Calculated properties

Calculations on Y4Na5Si4O16F (I-4) (T = 300 K) with DFT-r2SCAN yield a four-phonon percentage of the total scattering rate of heat-carrying phonons of 19.